Relaxed structures from a DFT study of interstitial N near the interface of SiO2 on Si3N4

They can include metastable forms and reference structures, such as a clean host or a free molecule. Learned potentials proposed many of the starting structures, and made any amorphous part.

A periodic cell (H22N163O150Si194, net moment 1 μB), relaxed in HSE06:
529
Lattice="11.3 11.3 0 -11.3 11.3 0 0.0291 0.0511 25.4063" pbc="T T T"
O 6.302 10.148 0.135
Si 6.871 8.63 0.239
O -4.994 10.149 0.152
N 1.795 6.466 0.347
Si -4.43 8.629 0.251
Si -8.074 9.73 0.322
Si 3.218 9.725 0.3
O -0.802 10.588 0.322
O 10.499 10.597 0.346
O -2.299 5.903 0.371
N -0.576 7.864 0.438
O -2.282 17.198 0.357
N 1.792 17.78 0.351
N -0.578 19.178 0.436
Si -1.668 2.252 0.704
Si -1.67 13.559 0.694
O 5.004 5.919 0.789
N -7.104 8.368 0.826
N 4.195 8.366 0.807
O 4.998 17.222 0.792
N 1.678 9.264 0.867
O -0.221 14.256 0.945
N 1.682 20.574 0.884
O -0.22 2.949 0.959
Si 1.151 2.028 1.076
N -7.517 11.147 1.102
N 3.776 11.143 1.081
Si 1.151 13.334 1.062
Si -5.165 16.096 1.081
Si 6.127 16.097 1.081
N -3.005 3.095 1.292
Si 3.484 3.833 1.332
Si -5.786 10.912 1.298
Si 5.506 10.911 1.279
N -2.999 14.402 1.3
Si 3.478 15.141 1.332
Si -1.29 6.615 1.413
Si -1.287 17.922 1.406
N -5.029 12.34 1.635
N 6.265 12.338 1.619
O -8.742 13.846 1.687
O 2.551 13.855 1.684
N -6.206 14.816 1.731
N 5.087 14.815 1.724
N -4.673 7.966 1.834
N 6.629 7.97 1.823
N -2.037 12.176 1.822
N 9.262 12.177 1.844
Si -0.68 11.135 1.878
Si 10.62 11.135 1.903
N -0.098 5.506 2.006
Si 1.521 6.131 1.966
N -0.094 16.819 2.007
Si 1.526 17.443 1.973
Si -3.522 12.904 2.084
Si 7.77 12.898 2.079
N 0.678 0.887 2.23
N 0.676 12.19 2.211
N 2.715 4.965 2.338
N 2.718 16.275 2.342
N -4.192 5.282 2.428
Si -6.265 8.419 2.384
Si 5.033 8.419 2.367
N -4.185 16.59 2.426
Si 1.3 9.195 2.563
Si 1.308 20.5 2.58
Si -5.778 13.461 2.733
Si 5.514 13.457 2.72
Si -3.27 3.893 2.8
N -0.319 9.776 2.845
N -6.091 10.058 2.813
N 5.2 10.058 2.795
Si -3.263 15.202 2.808
N -2.155 7.106 2.894
H -1.031 9.06 2.934
Si -7.54 11.024 2.896
Si 3.751 11.021 2.877
Si -3.905 18.23 2.946
N -2.15 18.419 2.889
H -1.023 20.356 2.946
N -0.314 21.075 2.865
Si -3.909 6.92 2.951
N 1.465 7.545 3.067
N 1.476 18.85 3.083
N 7.069 13.848 3.411
N -4.221 13.855 3.42
Si -0.328 4.616 3.457
H 3.621 6.884 3.452
N -8.914 10.188 3.52
N 2.376 10.187 3.501
Si -0.321 15.928 3.46
H 3.613 18.195 3.466
N -6.991 12.571 3.643
N 4.303 12.567 3.628
N 0.87 3.425 3.743
N -1.817 3.844 3.736
N -6.904 7.488 3.69
N 4.397 7.487 3.673
N 0.873 14.732 3.739
N -1.809 15.158 3.745
Si 0.705 1.695 3.838
Si 2.373 4.239 3.846
Si 0.703 13.002 3.821
Si 2.377 15.543 3.849
H -1.576 1.868 4.102
H -1.565 13.223 4.099
N -0.846 12.6 4.432
N -0.838 1.281 4.456
Si -1.657 6.712 4.527
Si -1.648 18.027 4.524
N -0.151 5.994 4.64
N -4.488 7.372 4.573
N 6.817 7.393 4.566
N -0.144 17.305 4.644
N 2.403 5.668 4.723
Si 1.328 6.917 4.709
N 2.408 16.966 4.736
Si 1.341 18.222 4.728
N -9.344 12.442 4.909
N 1.955 12.448 4.889
N 3.419 3.526 4.996
N 3.427 14.825 4.992
N -2.873 5.55 5.108
Si 5.234 7.205 5.142
Si -9.41 10.718 5.105
Si 1.876 10.726 5.081
Si -7.782 13.164 5.11
Si 3.52 13.161 5.099
N -2.874 16.869 5.093
Si -6.068 7.2 5.157
H -3.874 13.767 5.197
H 7.397 13.754 5.2
Si -2.288 4.011 5.449
Si -2.277 15.341 5.46
N 0.306 10.437 5.65
N 0.323 21.71 5.678
N -2.058 7.783 5.822
Si -1.041 11.628 5.762
Si 10.278 11.603 5.784
N -2.04 19.086 5.836
Si -3.528 6.843 5.912
Si -3.522 18.163 5.905
Si 3.298 4.994 5.953
N 4.863 5.661 5.993
N -3.235 14.023 5.959
N 8.043 14.003 5.957
Si 3.304 16.285 5.961
N 4.863 16.96 6.019
N 1.83 7.703 6.188
N -8.235 10.144 6.248
N 3.05 10.147 6.223
N -2.409 10.702 6.248
N 1.856 18.996 6.216
N 8.912 10.678 6.271
H -0.468 4.988 6.355
H -5.757 10.671 6.434
H 5.526 10.655 6.445
H -0.486 16.351 6.386
N -6.244 8.272 6.547
N 5.043 8.268 6.536
N -1.14 4.286 6.639
N -7.134 12.838 6.689
N 4.167 12.829 6.678
N -1.156 15.648 6.672
Si -7.949 8.523 6.798
Si 3.331 8.527 6.762
Si -2.039 9.1 6.848
Si -2.011 20.383 6.892
Si -7.029 11.136 6.979
Si 4.251 11.128 6.974
N -0.579 0.838 7.324
N -0.599 12.164 7.304
N 2.268 5.178 7.363
N -4.306 6.555 7.39
Si 0.331 10.655 7.356
N 2.284 16.469 7.375
Si -5.508 16.572 7.401
Si 5.788 16.568 7.431
N -4.306 17.858 7.375
Si 0.352 21.933 7.384
Si -3.838 13.799 7.546
Si 7.453 13.776 7.548
N -5.244 14.848 7.636
Si 1.801 6.802 7.721
N -3.623 9.173 7.715
N 7.681 9.155 7.724
Si -3.333 10.906 7.737
Si 7.963 10.888 7.739
N 6.053 14.837 7.652
Si 1.835 18.091 7.745
Si -4.981 8.138 7.84
Si 6.312 8.134 7.83
N -0.579 9.29 7.885
N -4.514 12.183 7.914
N 6.776 12.157 7.918
N -0.545 20.578 7.952
N -9.673 11.51 8.144
N 1.612 11.536 8.107
Si 4.667 13.838 8.084
Si -6.631 13.858 8.084
N 0.574 3.149 8.25
Si -1.064 3.779 8.229
N 3.131 7.718 8.293
N 0.57 14.475 8.263
Si -1.062 15.118 8.255
N 3.169 18.992 8.327
Si 0.524 1.49 8.409
Si 0.507 12.811 8.392
N -2.383 2.694 8.497
N -2.385 14.034 8.508
Si 1.936 4.065 8.614
Si 1.951 15.365 8.63
N 4.175 10.839 8.702
N -7.09 10.858 8.706
N 4.894 5.551 8.804
N 4.906 16.841 8.85
N 0.547 6.947 8.915
N -8.037 14.411 8.882
N 3.255 14.38 8.875
N 0.592 18.25 8.947
Si 0.157 8.596 9.237
N 8.865 11.144 9.177
N -2.435 11.174 9.177
Si -5.641 11.686 9.236
Si 5.637 11.652 9.237
Si 0.244 19.904 9.301
Si 4.273 7.022 9.368
N 5.599 8.146 9.439
Si -8.708 10.985 9.437
Si 2.541 10.978 9.414
Si 4.303 18.316 9.439
N -5.68 8.15 9.456
N -1.12 4.858 9.558
Si 9.402 12.737 9.57
Si -1.907 12.771 9.572
N -1.084 16.174 9.605
H -6.052 16.299 9.575
H 5.274 16.28 9.607
N 5.078 13.145 9.704
N -6.209 13.176 9.706
N 1.575 9.584 9.813
N 1.697 20.857 9.864
N -0.217 1.259 9.967
N -0.228 12.583 9.957
H -1.953 4.788 10.123
N 1.653 4.81 10.145
Si 0.199 5.736 10.185
H -1.919 16.129 10.169
N 1.71 16.128 10.166
Si 0.252 17.044 10.212
N 6.452 10.632 10.298
N -4.837 10.659 10.292
Si -7.73 13.628 10.419
Si 3.549 13.589 10.408
Si -3.25 11.187 10.672
Si 8.039 11.161 10.665
N -8.893 12.322 10.671
N 2.379 12.297 10.659
N -0.554 8.7 10.8
Si -5.427 9.145 10.833
Si 5.857 9.116 10.838
N 3.755 6.525 10.921
N -0.382 19.981 10.894
N -2.868 12.886 10.972
N 8.438 12.854 10.968
N 3.87 17.789 11.03
H -2.603 7.001 11.051
H -2.494 18.357 11.098
Si 2.878 5.043 11.311
Si 2.932 16.319 11.349
Si 0.651 0.861 11.368
Si 0.985 9.261 11.383
Si 0.63 12.184 11.362
Si 1.187 20.512 11.462
Si -1.411 7.526 11.726
N -7.588 14.843 11.703
N 3.668 14.769 11.7
N -0.216 6.247 11.816
Si -1.297 18.846 11.794
O 7.025 8.707 11.933
O -4.241 8.757 11.909
N -6.818 9.166 11.908
N 4.452 9.165 11.885
N -0.116 17.552 11.852
Si 3.503 7.746 12.09
N 1.82 8.041 12.218
N 8.698 10.73 12.214
N -2.595 10.776 12.232
Si -7.525 7.632 12.313
N -10.34 10.678 12.268
N 0.91 10.69 12.259
N 2.051 19.315 12.397
Si 9.083 12.445 12.475
Si -2.228 12.49 12.487
N -0.516 1.58 12.592
N -0.521 12.909 12.592
O 2.143 5.42 12.709
O 2.246 16.715 12.781
Si 1.085 6.634 12.903
O 5.608 16.021 12.937
Si 1.171 17.918 12.943
Si -3.856 9.945 12.995
Si 7.454 9.895 13.005
N -5.208 11.063 13.023
N 6.087 10.981 13.079
O -5.588 16.018 13.117
Si 4.537 14.808 13.236
N -1.704 8.159 13.295
Si -6.678 10.236 13.306
Si -6.76 14.861 13.272
Si 4.625 10.124 13.385
N -1.596 19.499 13.353
H -1.141 8.983 13.477
O 3.294 11.041 13.526
O -8.021 11.123 13.505
O 5.411 13.499 13.537
H -1.097 20.372 13.474
O 8.035 12.911 13.645
O -5.935 13.523 13.588
N 3.872 7.252 13.652
O -3.283 12.968 13.653
N -6.64 7.045 13.75
Si -9.58 10.749 13.788
Si 1.723 10.694 13.766
Si -5.29 5.951 13.911
O -3.849 6.75 13.884
Si -4.805 12.448 13.945
Si 6.508 12.409 13.934
O -3.651 18.005 13.916
Si 0.115 1.877 14.131
Si 0.128 13.136 14.135
Si -5.008 17.128 14.136
O 1.173 3.089 14.203
O 1.189 14.342 14.217
N 4.929 6.864 14.337
O 0.955 6.877 14.518
Si -2.891 7.941 14.508
O 0.868 18.185 14.524
O 3.59 3.777 14.611
N -3.726 9.445 14.641
O 1.632 9.367 14.644
O 0.947 11.816 14.6
O -10.351 11.874 14.613
O 3.615 14.991 14.6
Si -2.771 19.25 14.569
N 7.647 9.428 14.662
O 1.538 20.731 14.668
N -6.441 9.543 14.888
N 4.94 9.49 15.002
O -1.055 2.126 15.194
Si -6.769 7.916 15.239
O -1.046 13.378 15.194
O -5.096 5.157 15.32
Si 2.24 3.309 15.416
Si 2.27 14.548 15.419
Si 1.652 8 15.488
O -4.905 11.833 15.458
O 6.438 11.845 15.467
Si 1.551 19.335 15.462
Si 4.626 7.931 15.64
Si -5.008 10.194 15.622
Si 6.379 10.21 15.649
O -4.723 16.473 15.576
O 3.067 18.938 15.84
O -2.184 7.76 15.945
O -2.154 19.044 16.041
O 3.115 7.69 16.151
O 2.455 13.135 16.241
O -8.852 13.197 16.237
O -5.652 7.397 16.321
O 1.533 4.375 16.459
O 1.581 15.632 16.459
Si -4.954 5.969 16.707
O 5.765 7.443 16.724
Si -1.044 1.977 16.796
O -0.785 5.805 16.827
O 0.808 8.264 16.843
Si -1.035 13.264 16.797
O -0.701 17.12 16.856
O 0.841 19.584 16.883
Si -4.797 17.308 16.967
Si -1.99 6.798 17.225
O -5.14 9.965 17.233
O -2.52 12.828 17.185
O 8.779 12.823 17.195
O 0.125 0.981 17.267
O -3.463 6.102 17.324
O 6.281 10.025 17.267
O 0.124 12.267 17.29
Si -1.875 18.113 17.336
Si 0.21 4.669 17.396
Si -9.57 12.215 17.364
Si 1.729 12.177 17.385
Si 0.264 15.942 17.395
O -0.726 3.372 17.502
O -9.279 10.596 17.468
O 1.995 10.558 17.502
O -0.711 14.672 17.471
O -3.328 17.44 17.624
O 5.493 16.427 17.747
O -5.733 16.405 17.87
Si 1.232 9.228 18.087
Si 1.266 20.585 18.1
O -6.553 14.063 18.421
O 4.734 14.089 18.4
O -1.635 7.515 18.648
Si -5.441 10.752 18.624
Si 5.903 10.794 18.646
Si -3.279 13.048 18.58
Si 8.018 13.111 18.58
O 7.326 14.577 18.597
O -0.182 9.684 18.743
O -4.426 11.97 18.721
O -8.995 12.881 18.725
O 2.315 12.862 18.734
O -3.962 14.512 18.685
Si 5.842 15.219 18.744
O -1.44 18.844 18.72
O -6.891 11.447 18.792
O 4.433 11.456 18.77
O 6.868 12.047 18.79
Si -5.437 15.161 18.832
O -0.13 21.073 18.768
O 0.583 5.07 18.9
O 0.638 16.323 18.901
Si 3.875 12.935 19.145
O 2.105 8.362 19.178
Si -7.44 12.928 19.158
O 2.134 19.71 19.184
Si -1.304 8.837 19.546
Si -1.217 20.195 19.591
O -2.192 12.739 19.722
O 9.099 12.822 19.737
O -2.716 9.573 19.786
O 8.634 9.566 19.808
O -5.24 9.812 19.934
O 6.102 9.837 19.941
O 3.854 6.529 20.217
O 5.773 15.941 20.18
O 3.853 17.869 20.224
O -5.536 15.854 20.28
Si 0.74 4.953 20.499
Si 2.521 7.443 20.466
Si 0.765 16.254 20.503
Si 2.519 18.776 20.474
O 1.837 3.787 20.728
O -7.375 13.396 20.7
O 3.952 13.399 20.689
O 1.868 15.102 20.756
O 1.327 6.418 20.916
Si -3.91 9.833 20.864
Si 7.428 9.831 20.874
O 1.326 17.738 20.897
Si 4.842 5.587 21.117
O -0.685 8.726 21.055
Si 4.86 16.916 21.087
O -0.595 20.1 21.092
O -0.642 4.54 21.295
Si -2.305 12.267 21.262
Si 9.001 12.303 21.265
O -0.625 15.839 21.286
Si 3.125 3.229 21.527
O -3.619 11.315 21.504
O 7.72 11.312 21.516
Si 3.167 14.534 21.526
O -1.046 11.34 21.647
O 10.288 11.404 21.639
O 2.886 8.431 21.71
O 2.867 19.766 21.72
O 3.966 4.536 21.993
O -5.498 6.541 21.988
O 5.79 6.53 21.995
O -4.015 8.708 22.023
O 7.297 8.695 22.018
O -2.316 13.696 22.028
O 4.028 15.835 21.966
O -2.344 2.416 22.057
Si -0.448 9.928 22.146
Si -0.409 21.31 22.18
O 1.13 10.235 22.365
O -10.138 10.317 22.431
Si -1.257 3.556 22.47
Si -1.242 14.845 22.453
O -8.651 13.743 22.828
O 2.69 13.762 22.837
Si -4.482 7.405 22.886
Si 6.819 7.394 22.88
O -0.021 2.683 23.011
Si -9.091 9.216 22.981
Si 2.199 9.179 22.957
O 0.004 13.983 22.991
O -3.207 6.486 23.288
O -3.205 17.772 23.279
O -1.155 9.43 23.506
O -1.151 20.797 23.516
Si 1.4 2.933 23.694
O -1.965 4.336 23.702
Si 1.422 14.245 23.681
O -1.964 15.62 23.683
O 1.459 15.924 23.746
O 1.452 4.61 23.759
O 1.284 8.125 23.789
O 1.282 19.46 23.799
O 3.678 6.54 24.014
O 3.676 17.852 24.017
O -8.049 9.814 24.078
O 3.226 9.809 24.055
Si -2.969 5.363 24.444
N -5.186 7.79 24.401
N 6.118 7.783 24.394
Si -2.96 16.652 24.434
Si 2.543 5.497 24.585
Si 2.539 16.812 24.587
H -1.764 13.133 24.727
H 9.545 13.117 24.739
O 1.493 1.883 24.925
O 1.502 13.195 24.912
O -4.38 4.763 25.02
O -4.37 16.057 25.021
Si -6.592 7.17 25.143
Si 4.711 7.162 25.135
Si -1.338 9.262 25.095
Si -1.338 20.583 25.1
O 3.357 4.232 25.19
O 3.348 15.544 25.192
O 8.444 8.892 25.349
Si 1.077 7.983 25.38
O -2.857 8.887 25.365
Si 1.077 19.301 25.389
